ZrTi6Sn4 (R-3m) was studied in OFR2, where its atomic volume equals 19 Å³/atom. Within DFT (r2SCAN), a (0001) slab of In2Se (P63/mmc) (22.5 Å film) is found to have a surface energy γ of 0.2 J/m². Within hybrid DFT (HSE06), a neutral missing Si atom (site 3 of 7) in Si11C (Pmm2) (48-atom cell, Si-rich) (remark: doubtful: it includes the strain energy of another functional's geometry) is found to have an E_f of 3.4 eV. P substituting for Si in La4SiAs2Se (P2/m) (1 in 4) was studied in DFT (PBEsol), where its substitution energy equals -2.2 eV. La substituting for Ra in RaAs3 (C2/m) (1 in 8) was studied in r2SCAN+SOC, where its electronic density of states near the Fermi level (within about 0.4 eV) equals 0.201 states/eV per atom. An Au-for-Ag substitution (14-fold site) in La4PdAg3 (P4/mmm) (1 in 12) was studied in r2SCAN+D3(BJ)-ATM+SOC, where its electronic density of states near the Fermi level (within about 0.4 eV) equals 0.896 states/eV per atom. A neutral Mg vacancy (12-fold site) in SrMg6Au4 (P-6m2) (33-atom cell) was studied in DFT (r2SCAN), where its electronic density of states near the Fermi level (within about 0.4 eV) equals 0.395 states/eV per atom. The neutral Mn self-interstitial in Mn4FeGe3 (P-31m) (32-atom cell) was studied in hybrid DFT (HSE06), where its electronic density of states near the Fermi level (within about 0.4 eV) equals 0.355 states/eV per atom, its spin polarisation in the vicinity of the Fermi level equals -33.18 %, its net magnetic moment of the simulation cell (spin only) equals 67.36 μ_B and its largest local spin magnetic moment μ_spin equals 3.814 μ_B.